Within DFT-r2SCAN, Li2BeSiTe4 [I-4] (at 4 GPa) is found to have a lattice constant a of 6.095 Å, a lattice constant c of 10.76 Å, a density of 4.666 g/cm³, a mean distance to the nearest neighbour of 2.469 Å, a shortest distance from Li to its first shell of neighbours of 2.627 Å and a longest distance from Li to its first shell of neighbours of 2.664 Å.
Ta4W5 [P-3m1] was studied in DFT-r2SCAN, where its lattice constant a equals 4.559 Å, its lattice constant c equals 8.355 Å, its density equals 18.14 g/cm³ and its mean distance to the nearest neighbour equals 2.735 Å.
Within DFT-r2SCAN, TiAsSe [C2/m] is found to have a lattice constant a of 6.168 Å, a lattice constant b of 12.19 Å, a lattice constant c of 3.492 Å, a density of 6.190 g/cm³, a mean distance to the nearest neighbour of 2.561 Å and a mean distance from Se to its 4 nearest neighbours of 2.669 Å.
Ag2Ge [P-1] was studied in DFT-PBEsol, where its lattice constant a equals 4.027 Å, its lattice constant b equals 5.017 Å, its lattice constant c equals 5.810 Å, its density equals 9.376 g/cm³, its mean distance to the nearest neighbour equals 2.825 Å and its mean distance from Ge to its 12 nearest neighbours equals 2.894 Å.